DFT results

amorphous InGaZnO4 (cooled at 270 K/ps), Ga atom (bonded to 4 O; 3.90 Å from the defect) at interstitial H (charge -1; as a hydroxyl; nearest metals In at 2.6 Å, In at 2.7 Å, Ga at 2.8 Å, In at 2.8 Å and In at 3.0 Å); r²SCAN (remark: such values missed their lab check; a learned potential made the glass; metals trap two of the electrons, and in HSE06 such forms are almost never as stable as charge +1; includes a lasting rearrangement of the glass); C_Q(⁷¹Ga): 14.8 MHz; asymmetry parameter of the nuclear quadrupole interaction: 0.09